Within LAK on r2SCAN geometries, an O atom (bonded to 3 In and 1 Ga; to 2 In and 1 Ga without the defect; 2.53 Å from the defect) at an O vacancy holding one H (charge -1; as H on metal; the missing O was bonded to 1 In, 1 Ga and 2 Zn; nearest metals Zn at 1.7 Å, Zn at 1.8 Å, Ga at 1.8 Å, In at 2.6 Å and Zn at 3.3 Å) in InGaZnO4 (amorphous, quench rate = 270 K/ps) (remark: such values missed their lab check; a learned potential made the glass; it may ionize in a larger cell; metals trap two of the electrons, and in HSE06 such forms are almost never as stable as charge +1) is found to have a nuclear quadrupole coupling constant C_Q of ¹⁷O of 3.61 MHz.